Compound  Case  Functional  Distance between the Ir and Cl atoms whose bond is broken in the reaction [Å]  Mayer bond order (MBO) of the Ir–Cl bond cleaved during the reaction  Distance between the Si and H atoms whose bond is broken in the reaction [Å]  Mayer bond order (MBO) of the Si–H bond cleaved during the reaction  Ir–H separation for the bond created by the reaction [Å]  Mayer bond order of the new Ir–H bond made by the reaction
the transition state of the gas-phase ligand exchange IrCl(CO)3 + Si2H6 → IrH(CO)3 + SiH3SiH2Cl  singlet path, step 2 of 2  ωB97X-D3(BJ)  2.47  0.37  3.01  0.00  1.62  0.79